DFT results

We ran PBE on Ba2Hf2Bi3Br3 (P-6m2) and found that its energy of formation is -0.96 eV/atom. When monoclinic Cd2STe (Cm) is calculated with PET-OMat-S (machine-learned potential), the energy of formation is -0.52 eV/atom. We ran PET-OMat-S (machine-learned potential) on orthorhombic InSbPAs (Pmm2) (remark: doubtful: it relaxed to a cell whose proportions differ from the given one's by over 8%) and found that its energy of formation is 0.02 eV/atom. When CuAu-I-type PtMn is calculated with revPBE (remark: doubtful: it includes the strain energy of another functional's geometry), the energy of formation is -0.48 eV/atom. When VB2 (P63/mmc) is calculated with r2SCAN, the energy of formation is -0.67 eV/atom. When VB2 (P6/mmm) is measured, the formation enthalpy is -203.76 kJ/mol (298 K). When orthorhombic MoFe2B4 (Immm) is calculated with PBE, the energy of formation is -0.40 eV/atom. When tetragonal Ni2Zn2BiAs (P4mm) is calculated with SevenNet-l3i5 (machine-learned potential) (remark: doubtful: it relaxed to a cell whose proportions differ from the given one's by over 8%), the energy of formation is -0.08 eV/atom. We ran PBE on cubic Hf3Co3Sb4 (I-43d) and found that its energy of formation is -0.45 eV/atom. When C3GeSi6 (R3m) is calculated with PBE, the energy of formation is 0.33 eV/atom. We ran PBE+U on orthorhombic Ca2LuNi3O7 (Pmmm) and found that its energy of formation is -2.21 eV/atom. We ran PBE+U on orthorhombic BaHoFe2O5 (Pmma) and found that its energy of formation is -2.60 eV/atom. When hexagonal Nb2Al3C4 (P63/mmc) is calculated with PBEsol, the energy of formation is -0.31 eV/atom. When Ba2ZrSnO6 (Fm-3m) is calculated with PBEsol, the energy of formation is -2.87 eV/atom. When chalcopyrite copper indium diselenide (I-42d) is calculated with rSCAN (remark: doubtful: it includes the strain energy of another functional's geometry), the energy of formation is -0.55 eV/atom. Experiment gives it a formation enthalpy of -200 kJ/mol, or -0.52 eV/atom. When rhombohedral Na4HgSb2 (R-3m) is calculated with WC, the energy of formation is -0.36 eV/atom. When monoclinic YScTa2O8 (Cm) is calculated with r2SCAN (remark: doubtful: it includes the strain energy of another functional's geometry), the energy of formation is -3.41 eV/atom. We ran revPBE+D3(BJ) on Mg5Se4Te (I-4m2) and found that its energy of formation is -1.07 eV/atom. When Al3NAs2 (I-4m2) is calculated with PW91, the energy of formation is -0.59 eV/atom. When trigonal SnSi5 (P3m1) is calculated with LDA, the energy of formation is 0.10 eV/atom. We ran PBE on monoclinic MgSn2CdO4 (Pm) and found that its energy of formation is -1.30 eV/atom. When trigonal Ga5ScN6 (P3m1) is calculated with LDA (remark: doubtful: it includes the strain energy of another functional's geometry), the energy of formation is -0.88 eV/atom. When monoclinic Sn3Pb3SeS2Te3 (Cm) is calculated with LDA (remark: doubtful: it includes the strain energy of another functional's geometry), the energy of formation is -0.37 eV/atom. When trigonal Pt4S3Se5 (P3m1) (P3m1 ordering, 38% unlike pairs) is calculated with rev-vdW-DF2, the energy of formation is -0.40 eV/atom. We ran PBE on SrRuO3 (I4/mcm) and found that its energy of formation is -1.78 eV/atom.